Computed values

We ran HSE06 with spin–orbit coupling on electrons in Rh$_{2}$S$_{3}$O$_{12}$ [R$\bar{3}$, #148] (remark: The electrons are so heavy that they may hop rather than move in bands, which the calculation assumes) and found that its maximum PF/τ at 300 K is 11 ×10¹⁰ W/(m K² s), its maximum PF/τ at 600 K is 11 ×10¹⁰ W/(m K² s) and its maximum PF/τ at 900 K is 9.7 ×10¹⁰ W/(m K² s).
We ran HSE06 with spin–orbit coupling on holes in Mg2PN3 [Cmc21] and found that its maximum PF/τ at 300 K is 12 ×10¹⁰ W/(m K² s), its maximum PF/τ at 600 K is 35 ×10¹⁰ W/(m K² s) and its maximum PF/τ at 900 K is 61 ×10¹⁰ W/(m K² s).
When SnRh$_{2}$MgO$_{6}$ [R3, #146] (T = 600 K) is calculated with r2SCAN, the median mean free path Λ of thermal energy carriers is 59 nm, the median phonon group velocity (heat-carrying modes) is 3.4 km s⁻¹ and the median heat-carrier lifetime is 14 ps.
We ran HSE06 on In$_{4}$CuSbS$_{8}$ [R3m, #160] and found that its optical dielectric constant is 7.65, its optical index n is 2.77, its Δn is 0.063, its optical reflectivity at photon energies below E$_{g}$ is 0.220 and its electronic polarizability is 52.2 Å³ per formula unit.
When Li3RhH4 [Cmcm] is calculated with r2SCAN, the average vibrational frequency of the lithium atoms is 315 cm-1, the average vibrational frequency of the rhodium atoms is 142 cm-1 and the average vibrational frequency of the hydrogen atoms is 1086 cm-1.
When Zr$_{6}$O$_{11}$ [Pmm2, #25] is calculated with r2SCAN, the n$_{a}$ is 2.667, the n$_{b}$ is 2.723 and the n$_{c}$ is 2.313.
When Al2(HPO3)3 [P63/m] (at 600 K) is calculated with r2SCAN, the κ-weighted median phonon group velocity for transport along the least conductive direction is 2.1 km s⁻¹ and the median lifetime of phonons carrying heat along the worst-conducting direction is 6.8 ps.
When Ba$_{2}$Te$_{2}$O$_{5}$ [Pm, #6] is calculated with r2SCAN, the maximum e$_{33}$ over all directions is 0.67 C/m², the effective d$_{33}$ along the optimum direction is 21.2 pC/N, the largest piezoelectric shear constant d is 54.5 pC/N, the hydrostatic charge coefficient d$_{h}$ (absolute value) is 5.3 pC/N, the largest longitudinal open-circuit electric field per unit uniaxial stress is 167 mV m/N and the maximum k_t² is 5.7 %.